Calculated properties

Within r²SCAN, Rb2Na3InO4 (No. 58) is found to have a mean atoms-in-molecules (AIM) charge on Rb of 0.80 e, a mean atoms-in-molecules (AIM) charge on Na of 0.84 e, a mean atoms-in-molecules (AIM) charge on In of 1.65 e and a mean atoms-in-molecules (AIM) charge on O of -1.45 e.
Within r2SCAN+U, Mg2CrNb2O8 (No. 15) is found to have a ΔEf of -2.87 eV per atom.